formula  space group  case  method  remark  principal ³³S hyperfine value (smallest in size) [MHz]  principal ³³S hyperfine value (middle in size) [MHz]  principal ³³S hyperfine value (largest in size) [MHz]
monoclinic gallium oxide  -  pair made of a S dopant on an O site and a Ga vacancy defect (S(O)–Vac(Ga)), charge 0, spin 1/2, on the Ga site with 4 O at a mean 1.84 Å and the O site with 3 Ga at a mean 1.87 Å, about C1 symmetry, nucleus: S with 1 O at 1.60 Å and 1 Ga at 2.30 Å, part of the defect and with the most spin  HSE  a lower, rearranged state exists; the isotropic part lacks core polarization  54.2  60.5  245
4H-SiC  P63mc  S on Si's site, 4H polytype, charge -1, spin 1/2, on the quasi-cubic site of Si, about Cs symmetry, nucleus: S with 3 C at 1.87 to 1.92 Å, part of the defect, 1.91 Å from the atom with the most spin  HSE  the isotropic part lacks core polarization  694  700  729